DFT results

Ta3Ag2 (space group I4/mmm), (110) surface, 9.5 Å film by r²SCAN-L → density of states N(E) averaged over approximately E_F ± 0.2 eV 0.621 states/eV per atom